Calculated properties

compound & space group & theory & D(E$_{F}$) [per eV per atom] \\
\hline
SnNb$_{3}$S$_{6}$ & P6$_{3}$/mcm, No. 193 & DFT (r2SCAN) & 0.29 \\
CaCuBN & P4/nmm, No. 129 & DFT (r2SCAN) & 0.23 \\